Calculated properties

tin nitride Sn₃N₄ (I4̄3d) by rev-vdW-DF2 => electron effective mass 0.21 electron masses
SnGeC2 (Cm), +1% biaxial strain in the (001) plane, other dimensions held by optB88-vdW => electron effective mass 0.18 electron masses